α-cristobalite SiO₂(101) slab terminated by 4.9 single Si–OH groups per nm² of surface, etch step (*O)SiF3 + NH3(g) → *OH + SiF3(NH2)(g) (NH3 breaking the last Si-O back bond; once the site has reacted with 2 HF), simulation cell of 1.63 nm² | RPBE//r2SCAN+rVV10 (remark: not checked against measurements) | reactant adsorption energy (negative if bound) -0.30 eV | E_rxn (non-interacting products minus non-interacting reactants) 0.26 eV | overall reaction energy at the best site identified (reactants and products both separated) 0.21 eV | energy of the adsorbed products relative to the separated reactants 0.20 eV | desorption energy E_des of the volatile product 0.06 eV
electron-impact ion-pair formation from gas-phase SbOF giving SbO⁺ and F⁻ | B2GP-PLYP-D3(BJ)//ωB97X-D3(BJ) (remark: not checked against measurements) | thermochemical onset at 0 K 9.23 eV
fluorine incorporated in place of oxygen in an amorphous InGaZnO₄ network quenched at 270 kelvin per picosecond, O site with bond lengths of 1.90, 2.04 Å (O–Ga) and 2.12, 2.30 Å (O–In) before defect formation, εF at the CBM, μ = ½E(F₂) and ½E(O₂) | HSE06 (relaxed in HSE06) (remark: a learned potential made the glass; not checked against measurements; one site in one model) | defect formation energy, q = +1 -0.78 eV | defect formation energy, q = -1 0.98 eV
gaseous dmap, name: 1-dimethylamino-2-propoxyl radical | ωB97M-V//ωB97X-D3(BJ) | AEA 1.80 eV
amorphous In-Ga-Zn-O (In:Ga:Zn = 4:1:1), In atom (bonded to 5 O; 3.37 Å from the defect) at an O vacancy holding one H (charge -1; as H on metal; the missing O was bonded to 3 In and 1 Ga; nearest metals In at 1.6 Å, In at 1.7 Å, In at 2.5 Å, In at 3.3 Å and In at 3.4 Å) | LAK on r2SCAN geometries (remark: such values missed their lab check, which had only other elements; a learned potential made the glass; it may ionize in a larger cell; metals trap two of the electrons, and in HSE06 such forms are almost never as stable as charge +1) | ¹¹⁵In quadrupolar coupling constant C_Q 173 MHz
monolayer CuInP₂S₆ in the CuInP₂S₆-type structure, -1% in-plane biaxial strain, relaxation started from the polar phase, upward polarization | DFT (r2SCAN) (remark: not checked against measurements) | E_VBM − E_vac (top side) -5.946 eV | EC − E_vac,top -3.808 eV
octafluorocyclobutane adsorbed on Ge(100)-(2×1), with one Cl on each dimer atom, associative (non-dissociative) adsorption at 0.78 nm⁻² | HSE06-D3//r2SCAN+rVV10 (remark: not checked against measurements) | ΔE_ads (negative means binding) -0.18 eV
a-HfO₂-coated a-InGaZnO₄, Zn atom (bonded to 3 O at 1.91 to 1.99 Å; 2.9 Å into the amorphous InGaZnO4 from the interface) in a stack | HSE06 ΔSCF (remark: atoms' shifts narrowly missed their lab check; one small model of the interface) | Zn 2p binding energy shift relative to the average inside the amorphous InGaZnO₄ -0.07 eV
gas-phase reaction ZnH2 + H2S → ZnH(SH) + H2 | CCSD(T)//PBE0-D3(BJ) (remark: not checked against measurements; the barrier from the reactants' complex may be much higher) | one-step barrier height in enthalpy at 298 K with respect to the free reactants 61.0 kJ mol⁻¹
amorphous HfO2 on amorphous In2O3, In atom (bonded to 5 O at 2.05 to 2.26 Å; 2.8 Å from the defect's centre; 2.4 Å into the amorphous In2O3 from the interface) at an O vacancy with added NH (charge +4; 1.3 Å into the amorphous In2O3 from the interface) in a stack | hybrid DFT (HSE06) (remark: one small model of the interface; includes a wider rearrangement of the stack; atoms move off their sites; the passivant doesn't stay bonded at the defect) | IAO atomic charge of indium in the electronic ground state 1.25 e
a-Si₂N₂O, one Kr atom, deepest energy well in a single cell, centered 2.63 Å from the closest atom of the undisturbed matrix, with a closest contact of 2.82 Å between Kr and O | rev-vdW-DF2 on r2SCAN+rVV10 geometries (remark: not checked against measurements; a learned potential made the glass) | E_sol (vs. free gas, < 0 if bound) 0.46 eV
isolated neutral Mg–Sn atom pair, most stable electronic state found | scalar-relativistic r2SCAN | HOMO eigenvalue at an interatomic distance of 0.5 Å -5.58 eV | HOMO eigenvalue at an interatomic distance of 0.6 Å -5.48 eV | HOMO eigenvalue at an interatomic distance of 0.7 Å -5.84 eV | HOMO eigenvalue at an interatomic distance of 0.8 Å -6.19 eV | HOMO eigenvalue at an interatomic distance of 0.9 Å -5.73 eV | HOMO eigenvalue at an interatomic distance of 1 Å -5.24 eV